Simulation summary

compound, symmetry, system, functional, result
Ba2AlTaO6, P4/mmm, -, SevenNet-0 (machine-learned potential), volume 13.2 Å³/atom
rhombohedral Sn3TeSe5, "R3, #146", "(0001) in-plane biaxial strain of +1.5%, no out-of-plane cell relaxation", rVV10, lowest optical phonon at the zone centre (negative if imaginary) 48.83 cm⁻¹
monoclinic CdSnSiO5, "C2/c, #15", -0.8% [001] uniaxial strain, r2SCAN+SOC, volume 12.1 Å³/atom
KScIn2I5Cl, P1, -, DFT-r2SCAN, formation energy -1.34 eV/atom